| Formula | Case | Functional | Remark | Vacuum-aligned HOMO level of the starting slab [eV] | Lowest unoccupied level of the slab relative to the vacuum level before reaction [eV] | Vacuum-referenced energy of the slab's highest occupied state after reaction and desorption of any volatile product [eV] | Bottom of the slab's unoccupied states relative to vacuum at the end of the step, with any evolved gas removed [eV] |
|---|---|---|---|---|---|---|---|
| SiO2 (amorphous) with 2.1 × 10¹⁴ OSiMe3/cm² and 2.1 × 10¹⁴ OH/cm² | etch step (*O)3Si(OSi(CH3)3) + HF(g) + NH3(g) → (*O)3SiF + NH3(g) + Si(CH3)3(OH)(g) (HF replacing OSi(CH3)3, with NH3 as the proton's relay), reaction site: Si, initial bonds to O: 1.59, 1.61, 1.65 and 1.65 Å, bond broken: 1.59 Å, cell area: 1.45 nm² | r2SCAN+rVV10 | one patch of a glass that a learned potential made; one site of one small amorphous model | -7.00 | -1.40 | -7.17 | -1.48 |